Relaxed structures from a DFT study of Sn substituting for Ti at the (113) twin boundary in C54 TiSi2

They can include metastable forms and reference structures, such as a clean host or a free molecule. Learned potentials proposed many of the starting structures, and made any amorphous part.

A slab (96 Si, 1 Sn and 47 Ti atoms), relaxed in r2SCAN with the first 20 atoms held:
144
Lattice="9.5151 0 0 3.6002 7.5218 0 0 0 40.75" pbc="T T F"
Si 5.832 3.123 18.405
Si 10.589 3.123 18.405
Si 4.633 6.003 18.535
Si 9.391 6.003 18.535
Ti 3.577 1.875 18.972
Ti 8.335 1.875 18.972
Si 1.158 0.936 19.682
Si 5.915 0.936 19.682
Ti 2.395 4.929 19.682
Ti 7.152 4.929 19.682
Si 4.847 6.037 20.796
Si 9.605 6.037 20.796
Si 2.337 2.722 20.983
Si 7.095 2.722 20.983
Si 7.171 7.128 21.169
Si 11.928 7.128 21.169
Ti 4.743 3.61 21.492
Ti 9.501 3.61 21.492
Ti 1.103 0.764 22.145
Ti 5.861 0.764 22.145
Si 3.621 1.437 6.501
Si 8.38 1.437 6.5
Si 5.986 4.774 6.721
Si 10.744 4.774 6.723
Si 1.207 0.368 7.071
Si 5.965 0.368 7.07
Ti 3.626 3.853 7.303
Ti 8.383 3.853 7.303
Si 5.994 2.652 7.944
Si 10.752 2.652 7.944
Ti 7.216 6.764 7.853
Ti 11.974 6.765 7.853
Si 4.798 5.711 8.592
Si 9.555 5.711 8.593
Si 3.583 1.588 8.893
Si 8.34 1.589 8.892
Si 2.404 4.487 9.41
Si 7.162 4.486 9.41
Ti 1.212 0.486 9.662
Ti 5.97 0.486 9.661
Ti 4.811 3.352 10.214
Ti 9.569 3.352 10.214
Si 7.216 6.82 10.403
Si 11.974 6.82 10.403
Si 2.438 2.229 11.026
Si 7.195 2.229 11.026
Si 4.76 5.723 11.156
Si 9.518 5.723 11.156
Si 4.736 1.112 11.779
Si 9.493 1.112 11.779
Ti 2.406 4.582 11.959
Ti 7.164 4.582 11.959
Ti 5.988 7.486 12.543
Ti 10.745 7.487 12.543
Si 4.803 3.428 12.766
Si 9.56 3.428 12.766
Si 3.641 6.334 13.337
Si 8.398 6.334 13.337
Si 2.361 2.324 13.533
Si 7.119 2.324 13.533
Si 5.945 5.223 14.09
Si 10.703 5.223 14.09
Ti 4.767 1.169 14.316
Ti 9.525 1.169 14.316
Ti 3.588 4.081 14.92
Ti 8.346 4.081 14.92
Si 2.418 0.014 15.095
Si 7.175 0.013 15.095
Si 5.989 2.917 15.717
Si 10.747 2.917 15.717
Si 8.317 6.45 15.858
Si 3.559 6.45 15.858
Si 3.535 1.816 16.439
Si 8.292 1.815 16.439
Ti 5.987 5.264 16.628
Ti 10.745 5.264 16.627
Ti 1.187 0.714 17.243
Ti 5.945 0.714 17.244
Si 3.605 4.074 17.487
Si 8.362 4.074 17.487
Si 7.144 7.067 18.029
Si 11.901 7.067 18.028
Si 2.36 4.873 22.314
Si 7.116 4.874 22.314
Si 3.533 1.902 22.946
Si 8.288 1.903 22.946
Si 4.798 5.928 23.192
Si 9.554 5.929 23.192
Si 5.936 3.079 23.691
Si 10.695 3.077 23.69
Ti 7.148 7.059 23.846
Ti 11.906 7.059 23.851
Ti 3.538 4.166 24.488
Ti 8.295 4.167 24.489
Si 1.135 0.72 24.681
Si 5.893 0.724 24.678
Si 5.933 5.323 25.299
Si 10.692 5.323 25.301
Si 3.581 1.816 25.454
Si 8.347 1.818 25.455
Si 3.602 6.434 26.026
Si 8.363 6.432 26.019
Ti 5.948 2.957 26.239
Ti 10.701 2.958 26.239
Ti 2.355 0.06 26.825
Ti 7.112 0.068 26.814
Si 3.546 4.115 27.029
Si 8.295 4.119 27.03
Si 4.717 1.204 27.597
Si 9.466 1.212 27.617
Si 5.975 5.22 27.779
Si 10.74 5.23 27.778
Si 2.405 2.313 28.381
Si 7.166 2.315 28.401
Ti 3.594 6.381 28.565
Ti 8.337 6.378 28.562
Ti 4.753 3.472 29.175
Ti 9.534 3.467 29.157
Si 5.964 7.513 29.388
Si 10.683 7.517 29.353
Si 2.353 4.629 29.933
Si 7.108 4.597 29.931
Si 4.773 1.083 30.102
Si 9.537 1.117 30.147
Si 4.805 5.718 30.701
Si 9.554 5.731 30.706
Ti 2.428 2.259 30.928
Ti 7.168 2.198 30.985
Ti 11.902 6.874 31.462
Ti 7.129 6.851 31.611
Si 9.557 3.475 31.672
Si 4.736 3.443 31.754
Si 1.148 0.43 32.203
Si 5.694 0.495 32.295
Si 7.36 4.343 32.326
Si 2.534 4.521 32.388
Si 3.744 1.761 33.157
Ti 4.772 5.682 33.237
Ti 9.56 5.681 33.282
Si 7.647 0.787 33.493
Ti 6.051 2.769 33.795
Sn 10.738 2.628 33.99
Si 11.936 6.076 34.208
Si 7.089 5.42 34.301

A slab (96 Si, 1 Sn and 47 Ti atoms), relaxed in r2SCAN with the first 20 atoms held:
144
Lattice="9.5151 0 0 3.6002 7.5218 0 0 0 40.75" pbc="T T F"
Si 5.832 3.123 18.405
Si 10.589 3.123 18.405
Si 4.633 6.003 18.535
Si 9.391 6.003 18.535
Ti 3.577 1.875 18.972
Ti 8.335 1.875 18.972
Si 1.158 0.936 19.682
Si 5.915 0.936 19.682
Ti 2.395 4.929 19.682
Ti 7.152 4.929 19.682
Si 4.847 6.037 20.796
Si 9.605 6.037 20.796
Si 2.337 2.722 20.983
Si 7.095 2.722 20.983
Si 7.171 7.128 21.169
Si 11.928 7.128 21.169
Ti 4.743 3.61 21.492
Ti 9.501 3.61 21.492
Ti 1.103 0.764 22.145
Ti 5.861 0.764 22.145
Si 3.623 1.437 6.5
Si 8.38 1.437 6.501
Si 5.986 4.774 6.723
Si 10.744 4.774 6.723
Si 1.207 0.368 7.071
Si 5.965 0.368 7.071
Ti 3.626 3.853 7.303
Ti 8.383 3.853 7.303
Si 5.994 2.652 7.944
Si 10.752 2.652 7.944
Ti 7.216 6.765 7.853
Ti 11.974 6.765 7.853
Si 4.798 5.711 8.593
Si 9.556 5.711 8.593
Si 3.582 1.589 8.893
Si 8.34 1.589 8.893
Si 2.404 4.487 9.41
Si 7.162 4.487 9.41
Ti 1.212 0.486 9.661
Ti 5.97 0.486 9.661
Ti 4.811 3.352 10.214
Ti 9.569 3.352 10.214
Si 7.216 6.82 10.404
Si 11.974 6.82 10.404
Si 2.438 2.229 11.027
Si 7.195 2.229 11.026
Si 4.76 5.723 11.156
Si 9.518 5.723 11.156
Si 4.736 1.112 11.78
Si 9.494 1.112 11.78
Ti 2.406 4.582 11.959
Ti 7.164 4.582 11.959
Ti 5.988 7.487 12.543
Ti 10.745 7.487 12.543
Si 4.803 3.428 12.766
Si 9.56 3.428 12.766
Si 3.641 6.334 13.338
Si 8.398 6.334 13.338
Si 2.361 2.324 13.533
Si 7.119 2.324 13.533
Si 5.945 5.223 14.09
Si 10.703 5.223 14.09
Ti 4.767 1.169 14.316
Ti 9.525 1.169 14.316
Ti 3.588 4.081 14.92
Ti 8.346 4.081 14.921
Si 2.418 0.013 15.095
Si 7.175 0.013 15.095
Si 5.989 2.917 15.717
Si 10.747 2.917 15.717
Si 3.559 6.45 15.858
Si 8.317 6.45 15.858
Si 3.535 1.816 16.439
Si 8.292 1.816 16.44
Ti 5.987 5.264 16.628
Ti 10.744 5.264 16.627
Ti 1.188 0.714 17.244
Ti 5.945 0.714 17.243
Si 3.604 4.074 17.487
Si 8.363 4.074 17.488
Si 7.144 7.067 18.029
Si 11.901 7.067 18.03
Si 2.357 4.873 22.315
Si 7.119 4.875 22.313
Si 3.53 1.902 22.944
Si 8.289 1.901 22.947
Si 4.795 5.931 23.191
Si 9.559 5.925 23.194
Si 5.935 3.079 23.686
Si 10.692 3.078 23.693
Ti 7.15 7.06 23.849
Ti 11.905 7.058 23.853
Ti 3.536 4.167 24.489
Ti 8.294 4.167 24.494
Si 1.135 0.719 24.683
Si 5.892 0.723 24.678
Si 5.937 5.331 25.291
Si 10.689 5.322 25.306
Si 3.584 1.813 25.454
Si 8.341 1.814 25.452
Si 3.607 6.428 26.027
Si 8.363 6.441 26.026
Ti 5.938 2.966 26.225
Ti 10.701 2.952 26.244
Ti 2.356 0.067 26.831
Ti 7.112 0.056 26.815
Si 3.524 4.111 27.025
Si 8.309 4.123 27.028
Si 4.701 1.221 27.613
Si 9.471 1.191 27.609
Si 5.948 5.246 27.762
Si 10.741 5.223 27.808
Si 7.178 2.295 28.336
Si 2.416 2.302 28.398
Ti 3.576 6.36 28.583
Ti 8.345 6.394 28.579
Ti 4.779 3.464 29.125
Ti 9.518 3.449 29.169
Si 7.078 0.01 29.375
Si 5.957 7.503 29.416
Si 7.131 4.59 29.813
Si 2.343 4.599 29.971
Si 9.533 1.058 30.113
Si 4.808 1.08 30.161
Si 9.607 5.652 30.648
Si 4.787 5.733 30.718
Ti 7.16 2.264 30.876
Ti 2.387 2.238 30.972
Ti 11.88 6.83 31.52
Si 4.793 3.413 31.64
Si 9.483 3.211 31.698
Ti 7.09 6.942 31.687
Si 7.136 4.439 32.178
Si 0.955 0.45 32.311
Si 5.936 0.652 32.447
Si 2.637 4.446 32.515
Si 3.827 1.774 33.128
Si 8.308 1.586 33.162
Ti 4.816 5.602 33.259
Sn 9.749 5.57 33.505
Ti 1.343 2.587 33.706
Ti 6.044 2.96 33.815
Si 7.137 5.406 34.252
Si 3.55 3.645 34.634

A slab (96 Si and 48 Ti atoms), relaxed in r2SCAN with the first 20 atoms held:
144
Lattice="9.5151 0 0 3.6002 7.5218 0 0 0 40.75" pbc="T T F"
Si 5.832 3.123 18.405
Si 10.589 3.123 18.405
Si 4.633 6.003 18.535
Si 9.391 6.003 18.535
Ti 3.577 1.875 18.972
Ti 8.335 1.875 18.972
Si 1.158 0.936 19.682
Si 5.915 0.936 19.682
Ti 2.395 4.929 19.682
Ti 7.152 4.929 19.682
Si 4.847 6.037 20.796
Si 9.605 6.037 20.796
Si 2.337 2.722 20.983
Si 7.095 2.722 20.983
Si 7.171 7.128 21.169
Si 11.928 7.128 21.169
Ti 4.743 3.61 21.492
Ti 9.501 3.61 21.492
Ti 1.103 0.764 22.145
Ti 5.861 0.764 22.145
Si 3.636 1.436 6.5
Si 8.364 1.438 6.502
Si 5.987 4.774 6.723
Si 10.744 4.774 6.723
Si 1.205 0.368 7.071
Si 5.966 0.367 7.071
Ti 3.626 3.852 7.303
Ti 8.383 3.853 7.304
Si 5.993 2.651 7.942
Si 10.754 2.652 7.946
Ti 7.216 6.765 7.853
Ti 11.974 6.764 7.854
Si 4.798 5.71 8.592
Si 9.556 5.711 8.593
Si 3.579 1.589 8.892
Si 8.343 1.587 8.894
Si 2.404 4.486 9.41
Si 7.162 4.487 9.41
Ti 1.213 0.486 9.661
Ti 5.97 0.486 9.661
Ti 4.812 3.352 10.213
Ti 9.569 3.352 10.214
Si 7.216 6.82 10.403
Si 11.974 6.819 10.404
Si 2.438 2.229 11.027
Si 7.195 2.229 11.026
Si 4.76 5.722 11.156
Si 9.518 5.723 11.157
Si 4.736 1.111 11.779
Si 9.494 1.111 11.779
Ti 2.406 4.582 11.959
Ti 7.164 4.582 11.959
Ti 5.988 7.486 12.543
Ti 10.745 7.486 12.543
Si 4.803 3.428 12.765
Si 9.56 3.428 12.766
Si 3.641 6.334 13.338
Si 8.398 6.334 13.337
Si 2.361 2.324 13.533
Si 7.119 2.324 13.533
Si 5.946 5.222 14.09
Si 10.703 5.222 14.09
Ti 4.767 1.169 14.316
Ti 9.525 1.169 14.316
Ti 3.588 4.081 14.92
Ti 8.346 4.081 14.92
Si 2.418 0.013 15.095
Si 7.175 0.013 15.095
Si 5.989 2.917 15.717
Si 10.747 2.917 15.717
Si 3.559 6.45 15.858
Si 8.317 6.45 15.858
Si 3.535 1.815 16.439
Si 8.292 1.815 16.439
Ti 5.987 5.264 16.628
Ti 10.744 5.264 16.628
Ti 1.187 0.714 17.243
Ti 5.945 0.714 17.243
Si 3.605 4.074 17.487
Si 8.362 4.074 17.487
Si 7.144 7.067 18.029
Si 11.901 7.067 18.029
Si 2.358 4.873 22.314
Si 7.119 4.875 22.313
Si 3.53 1.902 22.946
Si 8.29 1.899 22.946
Si 4.797 5.929 23.193
Si 9.56 5.926 23.195
Si 5.936 3.078 23.686
Si 10.695 3.075 23.693
Ti 7.149 7.059 23.85
Ti 11.905 7.056 23.853
Ti 3.537 4.165 24.487
Ti 8.296 4.166 24.49
Si 1.135 0.719 24.682
Si 5.89 0.722 24.678
Si 5.938 5.326 25.294
Si 10.691 5.322 25.312
Si 3.586 1.812 25.457
Si 8.34 1.814 25.453
Si 3.605 6.427 26.025
Si 8.359 6.44 26.026
Ti 5.939 2.96 26.226
Ti 10.7 2.951 26.242
Ti 2.354 0.064 26.831
Ti 7.109 0.056 26.815
Si 3.527 4.114 27.024
Si 8.309 4.12 27.025
Si 4.705 1.218 27.622
Si 9.472 1.192 27.607
Si 5.961 5.237 27.77
Si 10.748 5.219 27.812
Si 7.168 2.312 28.346
Si 2.408 2.312 28.402
Ti 3.581 6.364 28.578
Ti 8.341 6.388 28.57
Ti 4.773 3.464 29.132
Ti 9.513 3.457 29.169
Si 7.078 0.007 29.367
Si 5.952 7.503 29.411
Si 7.097 4.626 29.883
Si 2.366 4.61 30.003
Si 9.514 1.071 30.101
Si 4.814 1.09 30.167
Si 4.775 5.735 30.727
Si 9.54 5.732 30.711
Ti 7.166 2.276 30.884
Ti 2.396 2.237 30.966
Ti 11.841 6.862 31.53
Si 4.819 3.454 31.628
Si 9.551 3.363 31.741
Ti 7.128 6.923 31.654
Si 0.934 0.401 32.264
Si 7.354 4.439 32.258
Si 5.983 0.558 32.415
Si 2.389 4.564 32.651
Si 8.369 1.741 33.135
Si 3.895 1.8 33.074
Ti 9.497 5.656 33.198
Ti 4.81 5.572 33.279
Ti 1.405 2.444 33.684
Ti 6.033 2.99 33.785
Si 7.145 5.616 34.212
Si 3.522 3.653 34.592

A slab (96 Si, 1 Sn and 47 Ti atoms), relaxed in r2SCAN with the first 20 atoms held:
144
Lattice="9.5151 0 0 3.6002 7.5218 0 0 0 40.75" pbc="T T F"
Si 5.832 3.123 18.405
Si 10.589 3.123 18.405
Si 4.633 6.003 18.535
Si 9.391 6.003 18.535
Ti 3.577 1.875 18.972
Ti 8.335 1.875 18.972
Si 1.158 0.936 19.682
Si 5.915 0.936 19.682
Ti 2.395 4.929 19.682
Ti 7.152 4.929 19.682
Si 4.847 6.037 20.796
Si 9.605 6.037 20.796
Si 2.337 2.722 20.983
Si 7.095 2.722 20.983
Si 7.171 7.128 21.169
Si 11.928 7.128 21.169
Ti 4.743 3.61 21.492
Ti 9.501 3.61 21.492
Ti 1.103 0.764 22.145
Ti 5.861 0.764 22.145
Sn 8.3 5.771 5.01
Si 5.935 4.918 6.462
Si 10.527 4.946 6.569
Si 7.447 1.533 6.747
Si 2.569 1.455 6.831
Si 4.729 7.01 6.822
Si 9.489 7.311 6.944
Ti 3.543 3.975 7.242
Ti 8.299 3.88 7.333
Ti 7.191 6.734 7.914
Ti 11.933 6.71 7.864
Si 5.924 2.925 8
Si 10.651 2.878 8.007
Si 4.814 5.565 8.747
Si 9.549 5.578 8.734
Si 8.443 1.543 8.9
Si 3.686 1.579 8.89
Si 2.361 4.479 9.424
Ti 1.234 0.477 9.521
Si 7.116 4.494 9.46
Ti 5.975 0.469 9.559
Ti 4.787 3.381 10.224
Ti 9.539 3.372 10.245
Si 7.212 6.844 10.422
Si 11.968 6.818 10.403
Si 2.423 2.22 10.981
Si 7.187 2.221 10.985
Si 4.757 5.74 11.212
Si 9.531 5.733 11.218
Si 9.518 1.095 11.735
Si 4.764 1.106 11.751
Ti 2.409 4.583 11.968
Ti 7.171 4.584 11.985
Ti 10.759 7.492 12.549
Ti 5.999 7.492 12.553
Si 4.816 3.422 12.775
Si 9.574 3.413 12.781
Si 3.628 6.336 13.354
Si 8.39 6.342 13.356
Si 2.361 2.325 13.522
Si 7.115 2.326 13.526
Si 5.942 5.225 14.103
Si 10.699 5.22 14.097
Ti 4.767 1.173 14.303
Ti 9.525 1.168 14.296
Ti 3.587 4.08 14.916
Ti 8.344 4.082 14.917
Si 2.416 0.014 15.096
Si 7.173 0.012 15.095
Si 5.994 2.914 15.721
Si 10.75 2.913 15.719
Si 3.563 6.449 15.864
Si 8.32 6.451 15.865
Si 3.539 1.816 16.436
Si 8.297 1.815 16.434
Ti 5.989 5.265 16.633
Ti 10.745 5.264 16.632
Ti 1.19 0.714 17.245
Ti 5.947 0.714 17.244
Si 3.605 4.074 17.485
Si 8.363 4.073 17.486
Si 7.142 7.069 18.032
Si 11.899 7.069 18.028
Si 2.358 4.872 22.313
Si 7.116 4.872 22.315
Si 3.53 1.901 22.946
Si 8.289 1.902 22.946
Si 4.799 5.929 23.193
Si 9.556 5.928 23.192
Si 5.936 3.077 23.691
Si 10.694 3.079 23.689
Ti 11.906 7.06 23.849
Ti 7.15 7.058 23.853
Ti 3.536 4.168 24.488
Ti 8.293 4.168 24.491
Si 1.137 0.722 24.68
Si 5.893 0.72 24.682
Si 5.933 5.322 25.3
Si 10.693 5.325 25.294
Si 3.59 1.814 25.455
Si 8.346 1.815 25.452
Si 3.603 6.437 26.022
Si 8.363 6.431 26.037
Ti 5.946 2.953 26.24
Ti 10.7 2.959 26.238
Ti 2.357 0.062 26.823
Ti 7.115 0.068 26.823
Si 3.538 4.119 27.022
Si 8.29 4.114 27.025
Si 4.712 1.196 27.615
Si 9.466 1.21 27.61
Si 5.968 5.233 27.782
Si 10.701 5.243 27.777
Si 2.418 2.3 28.366
Si 7.165 2.289 28.397
Ti 3.583 6.379 28.561
Ti 8.354 6.359 28.597
Ti 4.762 3.462 29.15
Ti 9.513 3.469 29.143
Si 5.955 7.493 29.389
Si 10.687 7.48 29.395
Si 2.344 4.601 29.835
Si 7.089 4.603 29.907
Si 4.798 1.081 30.132
Si 9.548 1.1 30.128
Si 4.755 5.732 30.713
Ti 2.443 2.237 30.915
Si 9.466 5.773 30.918
Ti 7.199 2.24 30.972
Ti 7.047 6.891 31.65
Ti 11.891 6.907 31.578
Si 4.84 3.393 31.716
Si 9.667 3.387 31.66
Si 2.601 4.428 32.157
Si 5.802 0.414 32.254
Si 1.055 0.535 32.285
Si 7.464 4.444 32.277
Si 3.897 1.687 33.173
Ti 4.589 5.698 33.229
Si 8.692 1.898 33.271
Ti 6.254 2.699 33.693
Ti 1.565 2.783 33.712
Si 11.624 5.347 34.145
Si 6.792 5.188 34.304

A slab (96 Si and 48 Ti atoms), relaxed in r2SCAN with the first 20 atoms held:
144
Lattice="9.5151 0 0 3.6002 7.5218 0 0 0 40.75" pbc="T T F"
Si 5.832 3.123 18.405
Si 10.589 3.123 18.405
Si 4.633 6.003 18.535
Si 9.391 6.003 18.535
Ti 3.577 1.875 18.972
Ti 8.335 1.875 18.972
Si 1.158 0.936 19.682
Si 5.915 0.936 19.682
Ti 2.395 4.929 19.682
Ti 7.152 4.929 19.682
Si 4.847 6.037 20.796
Si 9.605 6.037 20.796
Si 2.337 2.722 20.983
Si 7.095 2.722 20.983
Si 7.171 7.128 21.169
Si 11.928 7.128 21.169
Ti 4.743 3.61 21.492
Ti 9.501 3.61 21.492
Ti 1.103 0.764 22.145
Ti 5.861 0.764 22.145
Ti 8.175 5.761 5.524
Si 5.955 4.817 6.377
Si 10.485 4.946 6.475
Si 2.55 1.435 6.82
Si 7.436 1.505 6.764
Si 4.721 6.942 6.835
Si 9.455 7.358 6.963
Ti 3.524 4.005 7.238
Ti 8.287 3.847 7.327
Ti 7.17 6.711 7.914
Ti 11.929 6.701 7.875
Si 5.885 2.928 7.991
Si 10.662 2.91 7.989
Si 9.551 5.583 8.696
Si 4.83 5.554 8.762
Si 8.445 1.542 8.917
Si 3.698 1.586 8.86
Si 2.365 4.479 9.428
Ti 1.232 0.476 9.509
Ti 5.979 0.464 9.55
Si 7.103 4.497 9.456
Ti 4.782 3.383 10.229
Ti 9.546 3.375 10.241
Si 7.219 6.847 10.425
Si 11.966 6.816 10.409
Si 2.427 2.214 10.974
Si 7.18 2.219 10.99
Si 4.76 5.742 11.218
Si 9.527 5.736 11.205
Si 9.521 1.093 11.736
Si 4.76 1.11 11.752
Ti 2.407 4.58 11.97
Ti 7.171 4.584 11.982
Ti 5.999 7.495 12.553
Ti 10.759 7.492 12.553
Si 4.818 3.424 12.777
Si 9.573 3.419 12.776
Si 8.393 6.344 13.349
Si 3.627 6.335 13.354
Si 2.36 2.328 13.52
Si 7.116 2.326 13.526
Si 5.945 5.227 14.103
Si 10.698 5.221 14.098
Ti 4.767 1.174 14.303
Ti 9.524 1.168 14.297
Ti 3.587 4.08 14.917
Ti 8.345 4.082 14.916
Si 2.416 0.016 15.096
Si 7.172 0.013 15.097
Si 5.993 2.914 15.722
Si 10.75 2.913 15.717
Si 3.564 6.449 15.867
Si 8.321 6.451 15.865
Si 3.539 1.816 16.436
Si 8.298 1.814 16.435
Ti 5.989 5.265 16.634
Ti 10.745 5.263 16.632
Ti 1.19 0.714 17.245
Ti 5.948 0.715 17.245
Si 3.605 4.074 17.486
Si 8.363 4.074 17.486
Si 7.142 7.069 18.03
Si 11.9 7.069 18.028
Si 2.359 4.872 22.313
Si 7.116 4.872 22.315
Si 3.53 1.901 22.946
Si 8.289 1.902 22.946
Si 4.799 5.929 23.192
Si 9.555 5.927 23.192
Si 5.936 3.077 23.691
Si 10.693 3.079 23.689
Ti 11.906 7.06 23.849
Ti 7.15 7.058 23.853
Ti 3.536 4.168 24.488
Ti 8.293 4.168 24.49
Si 1.137 0.722 24.68
Si 5.893 0.72 24.682
Si 5.933 5.322 25.3
Si 10.693 5.325 25.294
Si 3.59 1.814 25.454
Si 8.347 1.815 25.452
Si 3.603 6.437 26.022
Si 8.364 6.431 26.036
Ti 5.946 2.953 26.24
Ti 10.7 2.959 26.238
Ti 2.357 0.062 26.823
Ti 7.116 0.067 26.823
Si 3.538 4.119 27.021
Si 8.29 4.114 27.025
Si 4.712 1.196 27.615
Si 9.467 1.21 27.61
Si 5.968 5.233 27.781
Si 10.701 5.243 27.777
Si 2.418 2.3 28.365
Si 7.166 2.289 28.397
Ti 3.583 6.379 28.561
Ti 8.354 6.359 28.597
Ti 4.763 3.462 29.149
Ti 9.513 3.469 29.143
Si 5.956 7.494 29.388
Si 10.687 7.48 29.396
Si 2.345 4.6 29.834
Si 7.088 4.603 29.907
Si 4.799 1.081 30.131
Si 9.549 1.1 30.129
Si 4.756 5.732 30.713
Ti 2.444 2.237 30.914
Si 9.467 5.773 30.917
Ti 7.2 2.239 30.973
Ti 7.049 6.89 31.648
Ti 11.892 6.907 31.579
Si 4.841 3.392 31.716
Si 9.668 3.387 31.659
Si 2.603 4.427 32.156
Si 5.801 0.413 32.255
Si 1.058 0.536 32.286
Si 7.465 4.444 32.276
Si 3.895 1.688 33.172
Ti 4.59 5.698 33.229
Si 8.694 1.897 33.27
Ti 6.256 2.696 33.692
Ti 1.565 2.787 33.714
Si 11.62 5.353 34.14
Si 6.794 5.186 34.304
